Simulation summary

compound & space group & functional & remark & formation energy [eV per atom] \\
\hline
Ba2Ag2IBr5 & Cm & vdW-DF3-opt2 & doubtful: it includes the strain energy of another functional's geometry & -1.64 \\
Co4Mn3Fe & Im-3m & DFT (r2SCAN) & - & -0.18 \\